Calculated properties

GaInCu₂O₄ (P3̄m1, No. 164); GW (G₀W₀@PBE); calculated minimum vertical band gap: 2.019 eV
AlGaBN₃ (P3m1, No. 156); HSE06@PBE; calculated minimum vertical band gap: 4.520 eV
LuYLa₂O₆ (Pm, No. 6), -2% [001] uniaxial strain; PBE; calculated minimum vertical band gap: 4.300 eV
La₃Cs₃Si₂Br₄ (Cc, No. 9); LDA; calculated minimum vertical band gap: 0.524 eV